| Compound | Functional | Remark | Valence band offset Ev(film) − Ev(substrate) [eV] | Conduction band offset Ec(film) − Ec(substrate) [eV] |
|---|---|---|---|---|
| film of Li3TaO4(001) on MgGeAs2(001) | r²SCAN+rVV10 with HSE06 band edges | - | -4.23 | 0.41 |
| film of Ge(110) on CuInS2(110) | HSE06 | not checked against measurements | 1.06 | 0.58 |